First-principles data

Calculations on gaseous Rh(OAc)3 (name: tris(acetato)rhodium) with ωB97X-D3(BJ) yield a central atom–ligand distance d(Rh–O) of 2.045 Å, a min ∠O-Rh-O of 64 degrees and a θ_max(O–Rh–O) of 165 degrees.

With ωB97X-D3(BJ), we obtain for RhCl(CO)₂ + CH₃CH(CH₃)OH → Rh(CH₃CH(CH₃)O)(CO)₂ + HCl (protonolysis, gas phase) a length of the newly formed Rh–O bond in the first product of 1.98 Å, a Rh–O Mayer bond order in the first product (new bond) of 0.57, a net atomic charge of Rh in the first product by Hirshfeld partitioning of 0.20 e, a new H–Cl bond length in the second product of 1.28 Å and a Mayer bond order (MBO) of the newly formed H–Cl bond in the second product of 0.99.

With ωB97X-D3(BJ), we obtain for gaseous RhO (name: rhodium monoxide) a d(Rh–O) of 1.696 Å.